Simulation summary

According to r²SCAN, orthorhombic Ag2BeBr2I2 [No. 42] has a volume of 32 Å³ per atom.
According to HSE06+BSE, CsBeBrCl2 [Cc] (+2.4% uniaxial strain along [100]) has an exciton binding energy (lowest direct state) of 0.906 eV, a lowest dipole-allowed exciton energy of 5.516 eV and a n(589 nm) with excitonic effects of 1.763.
At the PBEsol+U level, monoclinic CdCu2GeSSe3 [No. 8] shows a hole eff. mass (directional harmonic avg.) of 0.182 m0.
According to r²SCAN, BaSrCu2Ga2 [P-3m1] (on the lattice of BaSrPd2Ga2) has a mean NN distance of 2.827 Å and a mean Cu-site bond distance (CN = 3) of 2.520 Å.